Formula & Case & Functional & Remark & Result \\
\hline
Ru(0001), with a full layer of H in fcc hollows & Ru atom (in a molecule with no bond to the surface; bonded to 10 C) of intact adsorbed Ru(EtCp)2, coverage 0.99 per nm² & RPBE ΔSCF on r2SCAN+rVV10 geometries & not checked against measurements; a charge-transfer final state, so the main line may lie higher; less sure for a transition metal in a compound & core-level Ru 3d5/2 binding-energy shift (relative to Ru bonded to 10 C in gaseous Ru(EtCp)2, after adding the adsorbate-free surface's work function) -0.62 eV \\
OH-terminated amorphous InGaZnO$_{4}$ (6.9 OH nm⁻²) & Ru atom (in a molecule with no bond to the surface; bonded to 10 C) of intact adsorbed RuCp2, surface coverage 0.86 nm⁻² & r2SCAN ΔSCF on r2SCAN+rVV10 geometries & not checked against measurements; one small patch, and a learned potential made the glass; the surface is metastable, as it has a lower form; less sure for a transition metal in a compound & core-level Ru 3d5/2 binding-energy shift (relative to Ru bonded to 10 C in gaseous RuCp2) -0.41 eV; initial-state part of the Ru 3d5/2 shift (relative to Ru bonded to 10 C in gaseous RuCp2) 0.47 eV; final-state (screening) part of the Ru 3d5/2 shift (relative to Ru bonded to 10 C in gaseous RuCp2) -0.88 eV \\
bare RuAl(110) & surface Ru atom (bonded to 6 Al and 4 Ru, and to C of the adsorbate; 0.1 Å above the adsorbate-free surface's top heavy atom; one of 4 alike) beside intact adsorbed MgCp2, coverage 1.00 per nm² & r2SCAN ΔSCF on r2SCAN+rVV10 geometries & its lab check passed, but had no case like this; partly dissociated, with a bond stretched by over 18%; at best metastable, as a reacted form is lower & core-level Ru 3d5/2 binding-energy shift (relative to the substrate's own line) -0.05 eV; initial-state part of the Ru 3d5/2 shift (relative to the substrate's own line) 0.04 eV; final-state (screening) part of the Ru 3d5/2 shift (relative to the substrate's own line) -0.09 eV \\